DFT results

r2SCAN gives the (211) surface plane of ordered VW$_{0.5}$Mo$_{0.5}$ (F$\bar{4}$3m, no. 216) a surface energy of 3.31 J/m².
r2SCAN predicts that the (111) surface of ReSi (P213) has a surface energy of 2.44 J/m².
r2SCAN gives the (001) surface plane of Cu$_{16}$Cd$_8$Si$_7$CSe$_{24}$S$_8$ (Cm, no. 8) a surface energy of 0.43 J/m².
r2SCAN gives the (010) surface plane of intermetallic Ta$_3$Mo (Immm, no. 71) a surface energy of 2.73 J/m².
r2SCAN predicts that the (210) surface plane of NaBaNdWO$_6$ (F$\bar{4}$3m, no. 216) has a surface energy of 0.95 J/m².
r2SCAN+rVV10 predicts that the (100) surface plane of ZrSnS$_3$ (zirconium tin sulfide) (Pnma, no. 62) has a surface energy of 0.33 J/m².
r2SCAN gives the (131) surface plane of V$_5$B$_6$ (vanadium boride) (Cmmm, no. 65) a surface energy of 3.21 J/m².
r2SCAN gives the (001) surface plane of CsK$_3$Li$_{12}$Si$_4$O$_{16}$ (I4/m, no. 87) a surface energy of 0.64 J/m².